First-principles data

- SrCa4S5 in C2/m, (110) surface, 11.4 Å film: r2SCAN EA 2.27 eV
- rhombohedral TlAsF$_{6}$ (11-20) in #148, slab thickness = 11.3 Å: HSE06 EA 3.32 eV